Computed values

DFT (r2SCAN) run on polar orthorhombic HfO₂ in Pca2₁, C_O–Hᵢ complex, charge -3, at a 4-fold site of O, C1 symmetry, atom: the defect's C, with 4 Hf as neighbours finished: on-site force constant along the stiffest axis (all other atoms fixed) = 28.4 eV/Å², on-site force constant along the intermediate principal axis (all other atoms fixed) = 23.0 eV/Å², self-force constant along the softest principal axis with the rest of the lattice frozen = 19.8 eV/Å²
DFT (r2SCAN) run on diamond cubic Si in Fd-3m, B on Si's site next to interstitial C, charge 0, C2v symmetry, atom: the defect's B, with 1 C and 2 Si as neighbours finished: on-site force constant along the stiffest axis (all other atoms fixed) = 30.8 eV/Å², on-site force constant along the intermediate principal axis (all other atoms fixed) = 15.1 eV/Å², self-force constant along the softest principal axis with the rest of the lattice frozen = 6.36 eV/Å²
DFT (r2SCAN) run on sinoite (Si₂N₂O), C_N–Hᵢ complex, charge 0, C1 symmetry, atom: the defect's C, with 1 H and 3 Si as neighbours finished: on-site force constant along the stiffest axis (all other atoms fixed) = 39.1 eV/Å², on-site force constant along the intermediate principal axis (all other atoms fixed) = 35.9 eV/Å², self-force constant along the softest principal axis with the rest of the lattice frozen = 35.5 eV/Å²
DFT (r2SCAN) run on alpha-Al2O3 in R-3c, vacancy of O next to interstitial H, charge +1, C2 symmetry, atom: the defect's H, with 4 Al as neighbours (remark: the H fills the vacancy) finished: on-site force constant along the stiffest axis (all other atoms fixed) = 5.67 eV/Å², on-site force constant along the intermediate principal axis (all other atoms fixed) = 4.54 eV/Å², self-force constant along the softest principal axis with the rest of the lattice frozen = 3.40 eV/Å², harmonic ZPE(H) − ZPE(D) = 59 meV
DFT (r2SCAN) run on alpha-quartz SiO₂, V_Si–Hᵢ complex, charge +1, C1 symmetry, atom: the defect's O, with 1 O as neighbours (remark: further local modes may be missing; may depend on the cell's size and k-points) finished: on-site force constant along the stiffest axis (all other atoms fixed) = 78.7 eV/Å², on-site force constant along the intermediate principal axis (all other atoms fixed) = 1.07 eV/Å², self-force constant along the softest principal axis with the rest of the lattice frozen = 0.49 eV/Å²
DFT (r2SCAN) run on beta-Si₃N₄, C_Si–C_Si complex, charge +1, Cs symmetry, atom: the defect's C with the shorter distance to its nearest N, with 3 N as neighbours finished: on-site force constant along the stiffest axis (all other atoms fixed) = 54.1 eV/Å², on-site force constant along the intermediate principal axis (all other atoms fixed) = 46.2 eV/Å², self-force constant along the softest principal axis with the rest of the lattice frozen = 17.7 eV/Å²
DFT (r2SCAN) run on 4H-SiC in P6₃mc, B_Si–V_C complex, 4H polytype, charge -1, C1 symmetry, atom: the defect's B, with 3 C as neighbours finished: on-site force constant along the stiffest axis (all other atoms fixed) = 23.1 eV/Å², on-site force constant along the intermediate principal axis (all other atoms fixed) = 21.9 eV/Å², self-force constant along the softest principal axis with the rest of the lattice frozen = 14.7 eV/Å²
DFT (r2SCAN) run on zinc-blende GaAs in F-43m, Si on As's site next to interstitial H, charge 0, nearly C3v symmetry, atom: the defect's Si, with 1 H and 3 Ga as neighbours finished: on-site force constant along the stiffest axis (all other atoms fixed) = 16.0 eV/Å², on-site force constant along the intermediate principal axis (all other atoms fixed) = 14.0 eV/Å², self-force constant along the softest principal axis with the rest of the lattice frozen = 14.0 eV/Å²
DFT (r2SCAN) run on GaN, Li_Ga–Hᵢ complex, charge -1, C3v symmetry, atom: the defect's Li, with 1 H, 3 N and 3 Ga as neighbours finished: on-site force constant along the stiffest axis (all other atoms fixed) = 8.67 eV/Å², on-site force constant along the intermediate principal axis (all other atoms fixed) = 8.51 eV/Å², self-force constant along the softest principal axis with the rest of the lattice frozen = 3.89 eV/Å²
DFT (r2SCAN) run on ZnO, N_O–Hᵢ complex, charge 0, Cs symmetry, atom: the defect's N, with 1 H and 4 Zn as neighbours finished: on-site force constant along the stiffest axis (all other atoms fixed) = 46.0 eV/Å², on-site force constant along the intermediate principal axis (all other atoms fixed) = 10.4 eV/Å², self-force constant along the softest principal axis with the rest of the lattice frozen = 10.0 eV/Å²